Simulation summary

Q: What does DFT-HSE06 give for the barium telluride BaTe3 [Cmcm, orthorhombic]?
A: The theoretical minimum vertical band gap is 0.535 eV.

Task: estimate the DFT-PBEsol result for TaRhCo intermetallic [P63/mmc, hexagonal].
Answer: mean atomic volume 13.5 Å³ per atom

Task: estimate the r2SCAN+D3(BJ) result for ordered TiTaSe0.5S0.5 [Imma, orthorhombic].
Answer: mass density 8.993 g cm⁻³, average nearest-neighbor distance 2.559 Å, unit-cell edge length a 4.680 Å, lattice parameter b 4.686 Å, unit cell dimension c 19.15 Å and average nearest-neighbor distance around Se (CN = 5) 2.606 Å

Q: What does MACE-MPA-0 (machine-learned potential) give for the lutetium niobium oxide Lu6NbO12 [R-3, rhombohedral]?
A: The mean atomic volume is 12.9 Å³ per atom.

Task: estimate the DFT-r2SCAN result for ordered Ga0.8Al0.2As0.6Sb0.4 [R3m, rhombohedral].
Answer: unit-cell edge length a 4.147 Å, unit cell dimension c 50.70 Å, mass density 5.107 g cm⁻³ and average nearest-neighbor distance 2.502 Å

Task: estimate the RPA@r2SCAN result for Ti4Ga3Hg intermetallic [I4/mmm, tetragonal].
Answer: formation energy -0.38 eV atom⁻¹

Q: What does DFT-r2SCAN give for the cobalt nickel germanide Co2NiGe2 [R3m, rhombohedral]?
A: The lowest zone-center optical phonon frequency (negative if imaginary) is 127.5 cm-1.

Q: What does DFT-PBEsol give for ordered ZrZnAgIn0.5Al0.5 [P-4m2, tetragonal] (remark: without LO-TO splitting)?
A: The highest-frequency Γ mode without LO–TO splitting is 234 cm-1.

Task: estimate the MS0 result for Pt2AgZn [Pmmm].
Answer: mean atomic volume 14.8 Å³ per atom

Task: estimate the PET-OMat-S (machine-learned potential) result for CGe2Si4Sn [Cm, monoclinic] (-4.5% biaxial strain in the (001) plane, other dimensions held).
Answer: lowest zone-center optical phonon frequency (negative if imaginary) 37.18 cm-1

Task: estimate the DFT-PBEsol result for ordered Rb0.75K0.25I2 [Cm, monoclinic] (remark: doubtful).
Answer: direction-averaged optical dielectric constant 6.949 and zero-frequency electronic refractive index (directional average) 2.636

Q: What does DFT-HSE06 give for ordered Ga0.25In0.75As [P2/m, monoclinic]?
A: The mean atomic volume is 22.2 Å³ per atom.

Task: estimate the rVV10 result for Xe [P63/mmc, hexagonal] (at 3 GPa).
Answer: theoretical minimum vertical band gap 6.034 eV
Experimentally, Xe (solid, Fm-3m) at ambient pressure has a band gap of 9.33 eV.

Task: estimate the DFT-HSE06 result for MnPd5 intermetallic [P-62m, hexagonal] (remark: not the ground state).
Answer: theoretical energy band gap 0.00 eV

Q: What does optPBE-vdW give for BLaNTi [P4/nmm, tetragonal] (on the lattice of LaRuBN)?
A: The DOS near EF (about ±0.2 eV) is 0.984 states/eV per atom.

Task: estimate the DFT-PBEsol result for RbTlSe [R3m].
Answer: mean atomic volume 36.0 Å³ per atom